First-principles data

At the DFT (PBEsol) level, a (101) slab of Sr2PdGa10 [I4/mmm] (8.6 Å thick film) shows a workfunction of 4.02 eV.
According to DFT (PBEsol), a (11-20) slab of VMoC [P3m1] (4.4 Å thick film) has a workfunction of 3.92 eV.
According to SOGGA, the (110) surface of Heusler TiPd2Al [Fm-3m] (15.3 Å film) has a workfunction of 4.31 eV.
According to hybrid DFT (HSE06), a (110) slab of MgLa2Zn [Fm-3m] (13.4 Å thick film) has a workfunction of 3.28 eV.